{"formula": "polar orthorhombic HfO2 (space group Pca2_1) with 6.25% of the cations replaced by Gd and 3.12% of the anions replaced by F", "case": "stress-free, one quasi-random Hf30Gd2O62F2 cell, uniform polarization reversal with the polar and spacer layers swapping roles", "xc": "r²SCAN", "remark": "the same calculation in r2SCAN+rVV10 missed its lab check; another path to the same state is lower; real films switch at far lower fields", "intrinsic coercive field from the maximum slope of the switching path, forward [MV/cm]": 17.4, "intrinsic coercive field from max. dE/dP along the path, backward switching [MV/cm]": 8.8}
{"formula": "hafnon (hafnium silicate)", "case": "Zn at the Hf position, net spin 1 μB at charge -1 and 0 μB at charge -2", "xc": "HISS", "remark": "one charge is never the lowest (negative U); such values missed their lab check", "vertical photoluminescence energy for electron capture at charge -1 [eV]": 5.04, "vertical excitation energy from the defect level to the CBM, initial charge state -2 [eV]": 7.85, "vertical emission energy for recombination of a valence band hole with the defect in charge state -2 [eV]": 0.36, "vertical excitation energy from the VBM to the defect level, initial charge state -1 [eV]": 3.17}
{"formula": "amorphous In-Ga-Zn oxide (In:Ga:Zn = 5:1:6)", "case": "O atom (bonded to 1 In and 2 Zn; 2.89 Å from the defect) at interstitial H (charge +1; as a hydroxyl; nearest metals In at 2.5 Å, In at 2.6 Å, In at 2.7 Å, Ga at 2.7 Å and Zn at 3.0 Å)", "xc": "r²SCAN", "remark": "not checked against measurements; a learned potential made the glass; without the cell's charged background, about 0.2 eV higher per unit of positive charge; with the core hole its sign may differ", "initial-state ΔBE(O 1s) vs. the O mean in the defect-free film [eV]": -0.52, "ΔE_B(O 1s, initial state) with respect to the same site in the defect-free cell [eV]": 0.02}
{"formula": "monoclinic hafnium oxide", "sg": "P21/c, #14", "case": "complex formed by Sr at the Hf position and an O vacancy, charge +1, spin 1/2, on the O site with 3 Hf at a mean 2.08 Å, about C1 symmetry, nucleus: Hf with 7 O at 2.05 to 2.19 Å, 2.06 Å from the atom with the most spin", "xc": "HSE", "remark": "this charge is never the stable one", "Voronoi atomic spin population ρ [electrons]": -0.023, "site-projected net spin of s character (PAW sphere) [electrons]": -0.001, "atomic p spin population ρ_p (PAW sphere) [electrons]": -0.001, "N_d↑ − N_d↓ in the atom's PAW sphere [electrons]": -0.024}
{"formula": "Al(hfac)Cl2 adsorbed on Al/Cu-terminated η2-CuAl(001) (axes b < c < a)", "case": "hfac: hexafluoroacetylacetonate", "xc": "RPBE//rev-vdW-DF2", "remark": "the same calculation in rev-vdW-DF2 missed its lab check on binding energies", "Gibbs adsorption energy within the harmonic approximation at 200 °C and 10 Pa [eV]": 0.38, "Gibbs adsorption energy within the harmonic approximation at 300 °C and 10 Pa [eV]": 0.69, "Gibbs adsorption energy within the harmonic approximation at 400 °C and 10 Pa [eV]": 0.99}
{"formula": "gaseous CoCp(NH3)", "case": "name: ammine(cyclopentadienyl)cobalt", "xc": "binary-encounter-Bethe (BEB) theory on Hartree-Fock orbitals with an ωB97M-V threshold", "remark": "not checked against measurements", "maximum total ionisation cross section by electron impact [Å²]": 18.4}
{"formula": "the reaction SiHCl3* → SiCl3* + H* on Si-terminated Mo3Si(110) precovered with 5.9 I per nm²", "case": "1.35 nm² cell", "xc": "rev-vdW-DF2", "remark": "the barrier may be too high, as the path starts above the reactants' lowest state; the layer rearranges into a higher form than its reference, and a lower one may exist", "transition-state Si–H bond length for the bond being broken [Å]": 1.63, "ν_imag of the transition state (magnitude, slab frozen) [cm^-1]": 131, "q_Bader(ads) at the TS [e]": -0.22, "zero-point energy correction to the forward activation energy [eV]": -0.06}
{"formula": "Bi on Ru's site in amorphous Ru37Ta37N26", "case": "mean over sites", "xc": "PBEsol on r2SCAN geometries", "remark": "not checked against measurements; a learned potential made the glass; only 1 site gave a value; sites were chosen for an easy hop of the host's atom", "vacancy binding energy, E_b, with a neighbouring Ru vacancy (positive if attractive) [eV]": 0.11}
{"formula": "thermal ALD of Ru on Ru(0001) from Ru(hfac)2(CO)2, then CH3CH2I, then H2", "case": "doses: 10 Pa for 2 s then 100 Pa for 10 s then 100 Pa for 10 s, with 5 s purges, hfac: hexafluoroacetylacetonate", "xc": "a mean-field microkinetic model on r2SCAN+rVV10//rev-vdW-DF2 (worse than guessing on published processes)", "remark": "this model missed its lab check; the model has no sink for the precursor's carbon, so any that stays limits growth", "minimum ALD-window substrate temperature (50–400 °C scanned) [°C]": 300}
{"formula": "solid Ag3(C5HF6N2)3 (C5HF6N2 has SMILES FC(F)(F)c1cc(C(F)(F)F)[n-]n1)", "case": "molecular crystal, space group P-1, 2 formula units per primitive cell, an ordered model of a disordered crystal", "xc": "rev-vdW-DF2", "mean Ag-N bond length [Å]": 2.084, "intermolecular d_min(F···F) [Å]": 2.70, "shortest intermolecular F···C distance [Å]": 3.02, "shortest intermolecular F···H distance [Å]": 2.60, "intermolecular d_min(Ag···Ag) [Å]": 3.08}
{"formula": "WSSe/WSSe bilayer (AbA BcB, bottom layer Se-W-S, top layer S-W-Se, both read upward)", "case": "under a vertical pressure of 1 GPa, sites lettered from the bottom, anions in capitals", "xc": "HSE06 on r2SCAN+rVV10 geometries", "remark": "not checked against measurements", "valence-band maximum (VBM) at Γ vs. vacuum above the slab [eV]": -4.887, "layer 1 character of the valence-band maximum (bottom layer = 1) [%]": 47, "layer 2 character of the valence-band maximum (bottom layer = 1) [%]": 53, "energy of the conduction band bottom at K with the top-side vacuum level set to zero [eV]": -3.350, "layer-projected weight of the conduction band minimum (CBM) on layer 1 from the bottom [%]": 100, "layer-projected weight of the conduction band minimum (CBM) on layer 2 from the bottom [%]": 0.00}
{"formula": "gas-phase formation of Pt(CH3CH2O)F5 and HF from PtF6 and CH3CH2OH by protonolysis", "xc": "ωB97X-D3(BJ)", "transition-state entropy at 298 K and 1 bar relative to the separated reactants, triplet path, step 1 of 2 [J/(mol K)]": -103.7, "zero-point contribution to the transition-state enthalpy relative to the separated reactants, triplet path, step 1 of 2 [kJ mol⁻¹]": -13.4}
{"formula": "amorphous indium gallium zinc oxide with an atomic ratio of In:Ga:Zn = 5:1:3", "case": "O atom (neighbours Ga at 1.88 Å (which has 3 O), In at 2.05 Å (5 O), In at 2.18 Å (6 O); 2.96 Å from the defect) at an O vacancy (charge 0; the missing O was bonded to 1 In, 1 Ga and 1 Zn; nearest metals Ga at 1.4 Å, Zn at 1.6 Å, In at 2.1 Å, Zn at 3.3 Å and Zn at 3.4 Å)", "xc": "r²SCAN", "remark": "such values missed their lab check; a learned potential made the glass", "C_Q (e²qQ/h) of ¹⁷O [MHz]": 5.02, "asymmetry η_Q of the quadrupole coupling tensor": 0.48}
{"formula": "α-cristobalite SiO2(101) surface with 4.9 single silanol groups per nm²", "case": "band of the bend of CH bonded to two C and Ru (mixed with the Si-O stretch of OH bonded to Ru and Si; the 5th highest in wavenumber of 5 such; 7 modes per cell) at the reacting site before the step O-Ru(C5H5)* + H2O → O-Ru(OH)* + CpH (earlier: RuCp2 binds at O-H and loses Cp as CpH), 1.6 nm² cell", "xc": "GGA-PBEsol", "remark": "not checked against measurements", "per-cell infrared absorption intensity for light polarized normal to the surface [km/mol]": 87}
{"formula": "Al2SbAs", "sg": "P-4m2", "case": "Sr on Al's site, an ordered alloy", "xc": "DD-RSH-CAM", "remark": "this method missed its lab check", "highest stable charge state [e]": 1, "lower limit of the stable charge states [e]": -1}
{"formula": "a shorted capacitor of polar (Pca21) ZrO2 (111) between Ru(0001) electrodes", "case": "6 cation planes thick, hcp Ru strained to fit the film, abrupt single-domain model, polarization counted from cubic fluorite, polarized from bottom to top, with one O vacancy just under cation plane 6 from the bottom (by its place in the cubic fluorite), on a site that is fourfold in the bulk, one per 46 Å², neutral cell, planes counted from the interface that the polarization points away from", "xc": "r2SCAN+rVV10", "remark": "not checked against measurements", "ΔE_band relative to E_F at cation plane no. 1 (defective − defect-free) [eV]": -0.07, "ΔE_band relative to E_F at cation plane no. 2 (defective − defect-free) [eV]": -0.20, "ΔE_band relative to E_F at cation plane no. 3 (defective − defect-free) [eV]": -0.33, "ΔE_band relative to E_F at cation plane no. 4 (defective − defect-free) [eV]": -0.45, "ΔE_band relative to E_F at cation plane no. 5 (defective − defect-free) [eV]": -0.54, "ΔE_band relative to E_F at cation plane no. 6 (defective − defect-free) [eV]": -0.16}
{"formula": "bixbyite In2O3", "sg": "Ia-3", "case": "N on O's site next to Ti on In's site, charge +3, C1 symmetry, local vibrational mode: the highest of 2 found about its light atoms, mainly a stretch of O-N", "xc": "r²SCAN", "remark": "its lab check passed, but had no case like this", "harmonic ¹⁴N → ¹⁵N isotope shift for the defect N atom [cm^-1]": -18.9, "¹⁶O → ¹⁸O isotope shift of the harmonic frequency for an O atom 1.36 Å from the defect N atom [cm^-1]": -27.9}
{"formula": "the gas-phase ion-pair formation e⁻ + ScCl2(NEt2) → ScCl(NEt2)⁺ + Cl⁻ + e⁻", "xc": "ωB97M-V//ωB97X-D3(BJ)", "remark": "not checked against measurements", "0 K thermochemical limit for the reaction [eV]": 7.45}
{"formula": "monoclinic zirconia", "sg": "P21/c, #14", "case": "H at an interstitial site, charge +1, no free-carrier scattering, averaged over directions", "xc": "HSE06 (partly with r2SCAN force constants) + T-matrix and Boltzmann transport", "remark": "the same calculation in r2SCAN missed its lab check on dopants that give free carriers; the defect's scattering is probably a little low; the host's anharmonic force constants fit less well than usual", "defect density required to reduce the lattice thermal conductivity by 10% at 300 K [cm^-3]": 3.2e+20}
{"formula": "β-phase Si3N4(0001) at coverages of 6.0 NH2 nm⁻² and 6.0 NH nm⁻²", "case": "reaction N-Ta(NH2)(NMe2)3* + NH3 → N-Ta(NH2)2(NMe2)2* + HNMe2 (co-reactant's ligand exchange; following N-H* + Ta(NMe2)5 → N-Ta(NMe2)4* + HNMe2 and then N-Ta(NMe2)4* + NH3 → N-Ta(NH2)(NMe2)3* + HNMe2; the grafted Ta is bonded to one NH of the surface), 1.50 nm² cell", "xc": "HSE06-D3(BJ)//r2SCAN+rVV10", "calculated thin-slab E_g including surface states prior to reaction [eV]": 4.11, "E_HOMO − E_vac of the slab before the reaction step [eV]": -4.93, "E_LUMO of the slab vs. vacuum (before the step) [eV]": -0.82, "calculated E_gap (thin slab, incl. surface states, TS) [eV]": 4.20, "calculated thin-slab E_g including surface states after reaction and desorption of any gaseous byproduct [eV]": 4.16, "highest occupied level of the slab relative to the vacuum level after the reaction and removal of any gaseous product [eV]": -5.07}
{"formula": "reaction MoF5(g) + 13 SiHCl3(g) → MoSi2(s) + 27/4 SiCl4(g) + 4 SiCl3F(g) + 1/4 SiF4(g) + 13/2 H2(g)", "xc": "CCSD(T) with measured sublimation enthalpies and rev-vdW-DF2's formation energy of the solid", "enthalpy change of the reaction at 298 K [eV]": -9.31}
{"formula": "isolated Mn adatom at the A step of stepped Zn(0001) (square microfacet)", "xc": "r2SCAN+rVV10", "remark": "the adatom is metastable, as it's lower once it enters or rearranges the surface", "relative energy of the lower-edge step site (terrace = 0) [eV]": -0.986}
{"formula": "CH3C(CH2)CH3 adsorbed on Al-terminated D023-ZrAl3(110)", "xc": "rev-vdW-DF2", "remark": "this method missed its lab check", "E_ads (negative if bound) [eV]": -0.89, "formation energy relative to CH4(g) and H2(g) [eV]": 2.41}
{"formula": "HCOOH adsorbed on CO-precovered Rh(211) with 9.4 CO per nm²", "case": "1.07 nm² cell", "xc": "rev-vdW-DF2", "remark": "this method missed its lab check on clean surfaces", "E_ads (negative if bound) [eV]": -0.75, "adsorption energy penalty vs. the clean surface (positive = weaker binding) [eV]": 0.24}